{"compound": "Zr₅TaSi₄", "space_group": "P4/m, tetragonal", "method": "r2SCAN meta-GGA", "ΔE_f [eV per atom]": -0.90}
{"compound": "InGaNAs", "space_group": "Pm, monoclinic", "method": "DFT (PBEsol)", "ΔE_f [eV per atom]": -0.02}
{"compound": "SrPbIn₂Al₂Te₈", "space_group": "P422, tetragonal", "method": "r2SCAN meta-GGA", "ΔE_f [eV per atom]": -0.73}
{"compound": "K2PbMnV2O8", "space_group": "P-3m1", "method": "DFT (PBEsol)", "ΔE_f [eV per atom]": -2.08}